First-principles data

B2GP-PLYP-D3(BJ)//ωB97X-D3(BJ) predicts that dissociative electron capture by gaseous GeCl2(OH)2 to give GeCl(OH)2 + Cl⁻ (remark: not checked against measurements) has a thermochemical onset at 0 K of 0.45 eV.

r2SCAN-D4//ωB97X-D3(BJ) predicts that dissociative electron capture by gaseous HfH2F to give HfH2 + F⁻ (remark: not checked against measurements; a structure keeps a stray imaginary mode) has a thermochemical onset at 0 K of 3.90 eV.

PBE0-D3(BJ)//ωB97X-D3(BJ) gives dissociative electron attachment to gas-phase SeI2 yielding SeI⁻ + I (remark: not checked against measurements) a thermochemical onset at 0 K of -0.80 eV.

PBE0-D3(BJ)//ωB97X-D3(BJ) predicts that the gas-phase ion-pair formation e⁻ + MgMe(OH) → Mg(OH)⁺ + CH3⁻ + e⁻ (remark: not checked against measurements) has a thermochemical onset at 0 K of 10.21 eV.

B2GP-PLYP-D3(BJ)//ωB97X-D3(BJ) predicts that dissociative electron capture by gaseous SeF2 to give SeF + F⁻ (remark: not checked against measurements) has a thermochemical onset at 0 K of 0.12 eV.

B2GP-PLYP-D3(BJ)//ωB97X-D3(BJ) gives the gas-phase ion-pair formation e⁻ + CClBr2I → CBr2I⁺ + Cl⁻ + e⁻ (remark: not checked against measurements) a thermochemical onset at 0 K of 6.90 eV.

r2SCAN-D4//ωB97X-D3(BJ) gives the W(PH3)⁺ + CO + 2e⁻ channel in electron ionization of gas-phase W(CO)(PH3) (remark: not checked against measurements) a thermochemical onset at 0 K of 8.27 eV.

CCSD(T)//ωB97X-D3(BJ) gives the gas-phase dissociative electron attachment e⁻ + AlBr3(SMe2) → AlBr2(SMe2)⁻ + Br (remark: not checked against measurements) a thermochemical onset at 0 K of 2.67 eV.

ωB97M-V//ωB97X-D3(BJ) predicts that the gas-phase ion-pair formation e⁻ + V(NMe2)2 → V(NMe2)⁺ + NMe2⁻ + e⁻ (remark: not checked against measurements) has a thermochemical onset at 0 K of 8.77 eV.

CCSD(T)//ωB97X-D3(BJ) predicts that the gas-phase dissociative electron attachment e⁻ + nPrNH2 → CH3CH2CHNH2 + H⁻ (parent molecule: propylamine) (remark: not checked against measurements) has a thermochemical onset at 0 K of 3.18 eV.

r2SCAN-D4//ωB97X-D3(BJ) gives the electron-induced heterolytic dissociation AgCl(NH3) → AgCl⁻ + NH3⁺ in the gas phase (remark: not checked against measurements) a thermochemical onset at 0 K of 9.63 eV.

B2GP-PLYP-D3(BJ)//ωB97X-D3(BJ) gives dissociative attachment of a free electron to an isolated GeS molecule to form Ge⁻ and S (remark: not checked against measurements) a thermochemical onset at 0 K of 4.45 eV.